DFT results

1. Na₂NbVS₄ (P6̄m2), neutral vacancy on the S sublattice (v_S) (6-fold site), vs. pure elements, 32 atoms/cell: HSE06 (remark: doubtful: it includes the strain energy of another functional's geometry) defect formation energy 4.1 eV
2. L12 Fe₃Ga, Ag at the Fe position (AgFe), site fraction 1/24: HSE06 (remark: doubtful: the cells may differ in a second way, such as a distortion that only some of them made, so their differences needn't come from the stated change) density of states within about 0.4 eV of the Fermi level 0.388 states/eV per atom, spin polarisation near the Fermi level -27.50 %, net spin moment of the cell 65.47 μB, largest spin moment on one atom 3.111 μB
3. Ba2LaRhO6 (Fm-3m), (110) surface, 12.0 Å film: BLYP work function 3.4 eV
4. ordered Ga₀.₅Al₀.₅As (P3m1), neutral vacancy on the Ga sublattice (VGa) (site 1 of 3), 48-atom supercell: PBEsol (remark: doubtful: the moment doesn't fit the electron count, so bands are partly filled on this k-mesh) net spin moment of the cell 0.755 μB, largest spin moment on one atom 0.106 μB
5. Ca₄La₂As₃O₂ (I4/mmm), neutral interstitial H (Hᵢ), 44-atom supercell: HSE06 (remark: doubtful) density of states within about 0.4 eV of the Fermi level 0.152 states/eV per atom
6. Ga₇Te₁₀ (R32), Ge at the Te position (GeTe) (site 1 of 5), site fraction 1/20: LDA (remark: doubtful: it includes the strain energy of another functional's geometry) substitution energy 1.5 eV
7. Ga₆SbAs₅ (P31m): r2SCAN lattice constant a 7.015 Å, lattice constant c 6.678 Å
8. Pb₃CdS₄ (1 0 0) surface (Imm2), 4.1 Å thick: HSE06 electron affinity 2.6 eV